Task: estimate the r²SCAN on HSE06 geometries result for sulfur substituting for nitrogen paired with lithium substituting for aluminum (S_N–Li_Al) in 2H-aluminum nitride (charge 0, spin 1/2, about Cs symmetry, nucleus: N with 3 Al at 1.89 to 1.90 Å and 1 Li at 2.21 Å, with the most spin).
Answer: quadrupole coupling eQVzz/h of ¹⁴N 4.97 MHz and net spin on the atom (in its Voronoi cell) 0.693 electrons